crystal  space group  system  theory  remark  result
(10-10) Ge2 Nb3 Si1 Ti3 surface  No. 189  11.8 Å film  PBEsol  -  work function 4.15 eV
Co2 Ga3 Ti3  No. 189  -  vdW-DF3-opt2  -  density of states within about 0.2 eV of the Fermi level 0.512 states/eV per atom
Pt5 Rh4  -  (110)-oriented film, about 12 Å thick ({100} on the underlying cubic axes), with Ni for the outermost Pt  LDA  -  calculated band gap 0.00 eV
YSc2Pd4In  R-3m  Gd substituting for Y, 1 in 4  r²SCAN  -  density of states within about 0.4 eV of the Fermi level 0.562 states/eV per atom; spin polarisation near the Fermi level 0.39 %; net spin moment of the cell 7.457 μB; largest spin moment on one atom 7.105 μB
KGeF2I  P21/m  -  PBEsol  -  bulk modulus 11 GPa
Co8 Pt1  No. 139  -  PBEsol+DMFT  -  largest lasting moment of a d shell in the paramagnet 0.768 μB; largest instantaneous moment of a d shell 1.624 μB; mass enhancement of the quasiparticles 2.203
HfSn2S6  -  In substituting for Sn in a sheet, 1 in 8  PBEsol  -  work function 6.79 eV
Au5 Hf1  No. 12  -  PBEsol  -  elastic Debye temperature 182.1 K
AgAuSn2Sb2  P-4m2  -  MACE-MPA-0 (machine-learned potential)  -  volume 27.2 Å³ per atom
Fe4 Ni1  No. 166  -  MACE-MPA-0 (machine-learned potential)  -  volume 11.8 Å³ per atom
Br6 In1 Tl1 Zr1  No. 146  -  HSE06+BSE  -  binding energy of the lowest direct exciton 0.769 eV; energy of the lowest bright exciton 2.563 eV
ordered Hf0.5Zr0.25Ti0.25Te2  No. 12  free-standing 2D crystal, 1 layer  r2SCAN+rVV10  -  cleavage energy 0.33 J/m²
ordered Sc0.5Ga0.25Al0.25N  No. 82  neutral aluminum vacancy defect, 32-atom cell  HSE06  -  calculated widest gap near the Fermi level 2.532 eV; calculated gap between filled and empty levels 0.000 eV
Ag2Ga2S3Te  C2  -  r²SCAN  -  lattice constant a 12.12 Å; lattice constant b 5.799 Å; lattice constant c 6.047 Å
(010) ordered In0.8Ga0.2P0.8As0.2 surface  No. 44  4.1 Å film  AM05  -  ionization potential 5.11 eV
(100) ordered CdS0.4Se0.6 surface  No. 44  4.2 Å film  r²SCAN  -  surface energy 0.33 J/m²
Ta2WMoS8  Imm2  O substituting for S (site 3 of 4), 1 in 16  LDA  doubtful: it includes the strain energy of another functional's geometry  substitution energy -2.16 eV
FeIr8  I4/mmm  (110) surface, 11.4 Å film  r²SCAN  -  surface energy 3.03 J/m²
Ta1 Ti5  No. 191  -  PET-OMat-S (machine-learned potential)  -  elastic constant C44 28.25 GPa; highest zone-centre vibration of the computed cell 287.3 cm⁻¹; energy of mixing from Ti and Ta in the P6/mmm structure -2.957 meV/atom; Poisson's ratio (Hill average) 0.339; longitudinal speed of sound in a polycrystal 5.172 km/s; transverse speed of sound in a polycrystal 2.554 km/s
Co1 Ni1 Ru1  No. 107  -  r²SCAN  doubtful  net moment 1.00 μB per atom
(11-20) Cu1 Ni5 surface  No. 187  7.4 Å film  HSE06  doubtful: the cells may be in different spin or electronic states, so their differences needn't come from the stated change  work function 4.11 eV
In3 N2 P1  No. 1  substitutional germanium impurity at the nitrogen site (site 3 of 4), 1 in 8  PBEsol  -  substitution energy 0.77 eV
Ni5 Ta2  No. 15  neutral native tantalum interstitial, 28-atom cell, Ni-rich  r2SCAN+rVV10  -  defect formation energy 6.09 eV
Ga1 Rh1 V6  No. 200  -  PBEsol  -  density of states within about 0.4 eV of the Fermi level 1.113 states/eV per atom